First-principles data

At the HISS level, a (110)-oriented surface of ZnSr2PAs (space group Cmc21, #36) (thickness t = 12.2 Å) (remark: doubtful: it includes the strain energy of another functional's geometry) shows an E_surf of 0.9 J m-2.